an N vacancy with added F near the interface of Si3N4 on the polar faces of GaN, 1.2 Å into the amorphous Si3N4 from interface 1, the Ga face, (0001), of GaN against Si3N4
functional: HSE
remark: one site in one model
net spin magnetic moment in charge state +2: 0.00 μB
nearest-neighbor distance of the F atom, to Si, charge state +2: 1.676 Å
partial charge of the fluorine atom from intrinsic atomic orbitals, charge state +2: -0.47 e

C on Si's site with added H near the interface of nitrided SiO2 on 4H-SiC(11-20), 6.8 Å into the 4H-SiC from interface 1
functional: HSE
remark: one site in one model
net spin magnetic moment in charge state -1: 0.00 μB

Ga-vacancy defect near the interface of a pseudomorphically strained Al0.25Ga0.75N epilayer on GaN(0001), 6.2 Å into the GaN from interface 1, the Ga face, (0001), of GaN against Al0.25Ga0.75N, at a site bonded to 4 N
functional: HSE
remark: one site in one model; the defect moves or rebonds away from this site
net spin magnetic moment in charge state +2: 1 μB
d_min(N–N) across the vacancy, q = +2: 1.42 Å
highest Hirshfeld atomic spin density, on N, q = +2: 0.42 μB

O-vacancy defect near the interface of an amorphous Y2O3 film on amorphous SiO2, 1.7 Å into the amorphous Y2O3 from interface 1, at a site bonded to 4 Y
functional: HSE
remark: one site in one model
net spin magnetic moment in charge state +1: 1 μB
d_min(Y–Y) across the vacancy, q = +1: 3.41 Å
highest Hirshfeld atomic spin density, on Y, q = +1: 0.34 μB

substitutional Nb on the N site (Nb_N) in freestanding monolayer h-BN
functional: HSE
remark: the same atoms are lower as another defect; such sites, shapes and spins missed their lab check
net magnetic moment from spin at q = +2: 2 μB
nearest-neighbour Nb–B distance in charge state +2: 2.11 Å
Q_B(Nb) at q = +2: 1.08 e
net magnetic moment from spin at q = +1: 1 μB
nearest-neighbour Nb–B distance in charge state +1: 2.07 Å
Q_B(Nb) at q = +1: 0.85 e

one Br atom on free-standing monolayer h-BN with a Stone-Wales defect, the relaxed defect's two sides differ, and one is called the upper, where it lands from above
functional: HSE06-D3(BJ) on r2SCAN+rVV10 geometries
remark: bonds of the sheet break open; new bonds form within the sheet; the atom heals the defect
total magnetic moment: 1 μB
calculated HOMO–LUMO gap at the Γ point in a periodic sheet of 72 atoms: 1.69 eV

O-vacancy defect near the interface of an amorphous ZrO2 film on amorphous Al2O3, 2.0 Å into the amorphous ZrO2 from interface 1, at a site bonded to 3 Zr
functional: HSE
remark: one site in one model
net spin magnetic moment in charge state -2: 0.00 μB
d_min(Zr–Zr) across the vacancy, q = -2: 3.04 Å
highest Hirshfeld atomic spin density, on Zr, q = -2: 0.12 μB

dangling bond on a C atom bonded to three C, near the interface of SiO2 on diamond(111), 0.9 Å into the diamond from interface 2
functional: HSE
remark: one site in one model
net spin magnetic moment in charge state -1: 0.00 μB
shortest bond distance from the C atom, to a neighboring C, charge state -1: 1.496 Å
partial charge of the carbon atom from intrinsic atomic orbitals, charge state -1: -0.45 e

GeO2/Ge(110) interface with a nearby oxygen vacancy, 5.2 Å into the amorphous GeO2 from interface 1, at a site bonded to 2 Ge
functional: HSE
remark: one site in one model
net spin magnetic moment in charge state +2: 0.00 μB
d_min(Ge–Ge) across the vacancy, q = +2: 5.90 Å

an O vacancy with added H near the interface of amorphous La2O3 on amorphous SiO2, 1.6 Å into the amorphous SiO2 from interface 1
functional: HSE
remark: one site in one model
net spin magnetic moment in charge state 0: 1 μB
nearest-neighbor distance of the H atom, to Si, charge state 0: 1.470 Å
partial charge of the hydrogen atom from intrinsic atomic orbitals, charge state 0: -0.17 e
highest Hirshfeld atomic spin density, on Si, q = 0: 0.49 μB

Ga replacing Al near the interface of an amorphous Al2O3 layer on amorphous InGa3Zn2O8, 1.2 Å into the amorphous Al2O3 from interface 2, at a site bonded to 4 O
functional: HSE
remark: one site in one model
net spin magnetic moment in charge state 0: 0.00 μB
nearest-neighbor distance of the Ga atom, to O, charge state 0: 1.888 Å
partial charge of the gallium atom from intrinsic atomic orbitals, charge state 0: 1.10 e

H-decorated B_Si near the (001) Si–SiO2 interface, 7.8 Å into the Si from interface 1
functional: HSE
remark: one site in one model
net spin magnetic moment in charge state 0: 0.00 μB

in-layer B interstitial defect in free-standing ML 1T-PtSe2
functional: HSE
remark: such sites, shapes and spins missed their lab check
net magnetic moment from spin at q = +1: 0.0 μB
nearest-neighbour B–Se distance in charge state +1: 2.06 Å
Q_B(B) at q = +1: 0.84 e
net magnetic moment from spin at q = 0: 1 μB
nearest-neighbour B–Pt distance in charge state 0: 2.05 Å
Q_B(B) at q = 0: 0.88 e

V_O near the orthorhombic HfO2(100)/amorphous Al2O3 interface, 5.8 Å into the orthorhombic HfO2 from interface 2, at a site bonded to 3 Hf
functional: HSE
remark: one site in one model
net spin magnetic moment in charge state 0: 0.00 μB
d_min(Hf–Hf) across the vacancy, q = 0: 3.41 Å

Ga_Si near the interface of the SiO2-capped polar faces of GaN, 1.3 Å into the amorphous SiO2 from interface 2, the N face, (000-1), of GaN against SiO2, at a site bonded to 1 N + 3 O
functional: HSE
remark: one site in one model
net spin magnetic moment in charge state -1: 0.00 μB
nearest-neighbor distance of the Ga atom, to O, charge state -1: 1.755 Å
partial charge of the gallium atom from intrinsic atomic orbitals, charge state -1: 1.12 e

interstitial H near Si3N4 on polar Al0.25Ga0.75N faces, 5.7 Å into the amorphous Si3N4 from interface 2, the N face, (000-1), of Al0.25Ga0.75N against Si3N4, bonded to 1 N at charge +1, bonded to 1 Si at charge -1
functional: HSE
remark: one site in one model; the defect moves or rebonds away from this site; its depth differs with its charge
net spin magnetic moment in charge state -1: 0.00 μB
nearest-neighbor distance of the H atom, to Si, charge state -1: 1.459 Å
partial charge of the hydrogen atom from intrinsic atomic orbitals, charge state -1: -0.18 e

O vacancy with added H and F near the interface of Si4O5N2 on Si(001), 0.3 Å into the amorphous Si4O5N2 from interface 1
functional: HSE
remark: one site in one model
net spin magnetic moment in charge state +2: 0.00 μB

interstitial O atom in the vicinity of the SiO2/Si3N4 interface, 3.0 Å into the amorphous SiO2 from interface 1, bonded to 2 Si at charge 0, bonded to 2 Si at charge -2
functional: HSE
remark: one site in one model; the defect moves or rebonds away from this site
net spin magnetic moment in charge state 0: 0.00 μB
nearest-neighbor distance of the O atom, to Si, charge state 0: 1.612 Å
partial charge of the oxygen atom from intrinsic atomic orbitals, charge state 0: -0.91 e

Zr adatom on free-standing monolayer 2H-MoSe2
functional: HSE
remark: the same atoms are lower as another defect; such sites, shapes and spins missed their lab check
net magnetic moment from spin at q = -1: 5 μB
nearest-neighbour Zr–Se distance in charge state -1: 2.53 Å
height of the Zr atom above the outermost atomic plane (q = -1): 1.61 Å
Q_B(Zr) at q = -1: 1.06 e

an O vacancy with added H near the interface of monoclinic HfO2(001) on amorphous SiO2, 2.0 Å into the amorphous SiO2 from interface 1
functional: HSE
remark: one site in one model; the passivant doesn't stay bonded at the defect
net spin magnetic moment in charge state +3: 0.00 μB
nearest-neighbor distance of the H atom, to O, charge state +3: 0.963 Å
partial charge of the hydrogen atom from intrinsic atomic orbitals, charge state +3: 0.43 e

one Cl atom on free-standing monolayer 1H-MoS2 with one S vacancy in the upper face, where it lands from below
functional: RPBE-D3(0) on r2SCAN+rVV10 geometries
total magnetic moment: 1 μB

In replacing Si near the interface of an amorphous SiO2 layer on amorphous InGaZnO4, 5.8 Å into the amorphous SiO2 from interface 2, at a site bonded to 4 O
functional: HSE
remark: one site in one model
net spin magnetic moment in charge state 0: 1 μB
nearest-neighbor distance of the In atom, to O, charge state 0: 1.931 Å
partial charge of the indium atom from intrinsic atomic orbitals, charge state 0: 1.40 e
highest Hirshfeld atomic spin density, on O, q = 0: 0.50 μB

O interstitial near the HfO2/GaN(0001) interface, 1.0 Å into the amorphous HfO2 from interface 1, the Ga face, (0001), of GaN against HfO2, bonded to 2 Ga + 1 N at charge +2, bonded to 1 Ga + 2 Hf at charge -2
functional: HSE
remark: one site in one model; the defect moves or rebonds away from this site
net spin magnetic moment in charge state -2: 0.00 μB
nearest-neighbor distance of the O atom, to Ga, charge state -2: 1.838 Å
partial charge of the oxygen atom from intrinsic atomic orbitals, charge state -2: -0.71 e

Ga vacancy near the Al2SiO5/GaN(0001) interface, 4.1 Å into the GaN from interface 2, the N face, (000-1), of GaN against Al2SiO5, at a site bonded to 4 N
functional: HSE
remark: one site in one model
net spin magnetic moment in charge state 0: 3 μB
d_min(N–N) across the vacancy, q = 0: 3.38 Å
highest Hirshfeld atomic spin density, on N, q = 0: 0.74 μB

N on O's site with added H near the interface of amorphous HfO2 on amorphous In3GaZn2O8, 0.5 Å into the amorphous In3GaZn2O8 from interface 1
functional: HSE
remark: one site in one model; the passivant doesn't stay bonded at the defect
net spin magnetic moment in charge state +1: 1 μB
highest Hirshfeld atomic spin density, on N, q = +1: 0.77 μB

interstitial H near the interface of HfO2/SiO2 on Si(110), 0.6 Å into the Si from interface 1, the upper (110) face of Si against SiO2, bonded to 1 Si at charge +1, bonded to 1 Si at charge -1
functional: HSE
remark: one site in one model; its depth differs with its charge
net spin magnetic moment in charge state -1: 0.00 μB
nearest-neighbor distance of the H atom, to Si, charge state -1: 1.748 Å
partial charge of the hydrogen atom from intrinsic atomic orbitals, charge state -1: -0.23 e

Si vacancy plus 3 H atoms near the interface of HfO2 on an Si(001) substrate, 3.1 Å into the Si from interface 1, the upper (001) face of Si against HfO2
functional: HSE
remark: one site in one model
net spin magnetic moment in charge state -1: 0.00 μB

Zn on Al's site near the interface of amorphous Al2O3 on amorphous InGaZn4O7, 5.1 Å into the amorphous Al2O3 from interface 2, at a site bonded to 5 O
functional: HSE
remark: one site in one model
net spin magnetic moment in charge state +1: 0.00 μB
nearest-neighbor distance of the Zn atom, to O, charge state +1: 1.876 Å
partial charge of the zinc atom from intrinsic atomic orbitals, charge state +1: 1.57 e

near-interfacial V_O defect with one S atom added, a-HfO2 on a-InGaZnO4, 5.7 Å into the amorphous HfO2 from interface 1
functional: HSE
remark: one site in one model; the defect moves or rebonds away from this site
net spin magnetic moment in charge state +1: 1 μB
nearest-neighbor distance of the S atom, to Hf, charge state +1: 2.510 Å
partial charge of the sulfur atom from intrinsic atomic orbitals, charge state +1: -0.30 e
highest Hirshfeld atomic spin density, on S, q = +1: 0.50 μB

interstitial H near the HfO2–GaAs(001) interface (Ga-terminated GaAs), 2.5 Å into the GaAs from interface 2, the lower cation-terminated (001) face of GaAs against HfO2, bonded to 1 As at charge +1, bonded to 1 Ga at charge -1
functional: HSE
remark: one site in one model
net spin magnetic moment in charge state +1: 0.00 μB
nearest-neighbor distance of the H atom, to As, charge state +1: 1.532 Å
partial charge of the hydrogen atom from intrinsic atomic orbitals, charge state +1: -0.04 e

interstitial H near the interface of SiO2 on the polar faces of Al0.25Ga0.75N, 3.6 Å into the amorphous SiO2 from interface 1, the metal face, (0001), of Al0.25Ga0.75N against SiO2, bonded to 1 O at charge +1, bonded to 1 Si at charge -1
functional: HSE
remark: one site in one model; the defect moves or rebonds away from this site
net spin magnetic moment in charge state 0: 1 μB
nearest-neighbor distance of the H atom, to Si, charge state 0: 1.465 Å
partial charge of the hydrogen atom from intrinsic atomic orbitals, charge state 0: -0.18 e
highest Hirshfeld atomic spin density, on O, q = 0: 0.66 μB

interfacial In dangling bond backed by two P and one O, with F added, in HfO2 on In-terminated InP(001), 1.0 Å into the InP from interface 2, the lower cation-terminated (001) face of InP against HfO2
functional: HSE
remark: one site in one model; the passivant doesn't stay bonded at the defect; the defect moves or rebonds away from this site; its depth differs with its charge
net spin magnetic moment in charge state +2: 0.00 μB
nearest-neighbor distance of the F atom, to Hf, charge state +2: 2.122 Å
partial charge of the fluorine atom from intrinsic atomic orbitals, charge state +2: -0.54 e